Calculated properties

molybdenum carbide (Mo2C) (space group P-31m), dilute Ti incorporated on the Mo sublattice (Ti(Mo))
functional: r2SCAN
dissolution enthalpy under solute-saturated conditions: 0.32 eV
solute misfit volume: 0.0 Å³ per solute atom